Calculated properties

G0W0@ωB97X-D3(BJ)//ωB97X-D3(BJ) gives gaseous 4-FC6H4NH2 (name: 4-fluoroaniline) a binding energy of occupied level 13 (counted from the highest, with levels of like energy grouped) of 17.6 eV, a binding energy of occupied level 14 (counted from the highest, with levels of like energy grouped) of 18.1 eV and a binding energy of occupied level 15 (counted from the highest, with levels of like energy grouped) of 19.9 eV.

CCSD(T)//ωB97X-D3(BJ) predicts that the gas-phase dissociation SnH3(NEt2) → SnH2(NEt2) + H (remark: not checked against measurements) has a bond dissociation energy at 0 K of 3.04 eV.

DFT (r2SCAN) predicts that an In atom (neighbours O at 2.03, 2.15, 2.24, 2.35 and 2.53 Å; H at 1.88 Å; nearest metal Zn at 3.10 Å; 1.86 Å from the defect) at an O vacancy holding one H (charge +1; as H on metal; the missing O was bonded to 2 In and 1 Ga; nearest metals In at 1.9 Å, In at 2.1 Å, Ga at 2.8 Å, Zn at 3.3 Å and Ga at 3.4 Å) in amorphous In-Ga-Zn-O (In:Ga:Zn = 1:3:2) (remark: such values missed their lab check, which had only other elements; a learned potential made the glass) has a quadrupole coupling C_Q of ¹¹⁵In of -268 MHz and a field-gradient asymmetry η of 0.42.

HSE06 on r²SCAN geometries predicts that an O atom (bonded to 2 Ga and 1 Zn; to 1 In, 2 Ga and 1 Zn without the defect; 3.46 Å from the defect) at interstitial H (charge -1; as a hydroxyl; nearest metals Ga at 2.5 Å, In at 2.6 Å, Zn at 2.6 Å, Zn at 3.0 Å and In at 3.1 Å) in amorphous In-Ga-Zn oxide (In:Ga:Zn = 3:2:1) (remark: such values missed their lab check; a learned potential made the glass; it may ionize in a larger cell; metals trap two of the electrons, and in HSE06 such forms are almost never as stable as charge +1; includes a lasting rearrangement of the glass) has a quadrupole coupling C_Q of ¹⁷O of 3.47 MHz.

DFT (r2SCAN) predicts that TiAl in P4/mmm (L10 structure, in tension along [110], other stresses relaxed) (remark: past the first instability in r2SCAN) has a volume change (at 16.2% tensile strain) of 4.0 % and a volume change (at 17.5% tensile strain) of 3.6 %.

DFT (r2SCAN) gives RhAl (CsCl prototype), Σ3 (112)[1-10] symmetric tilt grain boundary, Nb on Rh site (one solute per 0.87 nm² of GB, occupying the most loosely packed Rh site) (remark: not checked against measurements) a segregation energy from a substitutional site in bulk RhAl (negative if bound) of -0.96 eV.

LAK on r²SCAN geometries gives SiGe (space group F-43m) doped with 3.7×10²⁰ cm⁻³ V occupying 1.56% of the Ge sublattice (ordered-alloy model without spin-orbit coupling, periodic arrangement of neutral dopant atoms, undoped bulk r2SCAN cell dimensions) (remark: not checked against measurements) a number of free holes per dopant of 1.

hybrid DFT (HSE06) gives the oxygen vacancy with added sulfur near the interface between HfO2 and (001) silicon (depth 0.3 Å into a-HfO2 above interface 1, the upper Si(001) face) (remark: one site in one model; includes a wider rearrangement of the stack; this method missed its lab check) a transition level above valence band of Si (+2/0) of 0.63 eV.